Q: What does PET-OMAD-S (machine-learned potential) give for Sr2LuWO6 [C2/m]?
A: The bulk modulus B is 135 GPa.

Task: estimate the HSE06 result for Sr2Mg2SiGe [P4mm] (-2.25% uniaxial strain along [110]).
Answer: V/N 25.7 Å3/atom